Simulation summary

BaGe2V2O8 in P-3m1, No. 164 by r2SCAN => magnetic moment per atom 0.31 μ_B/atom
FePt2Mn in Pmmm by PBE (remark: not the ground state) => magnetic moment per atom 1.79 μ_B/atom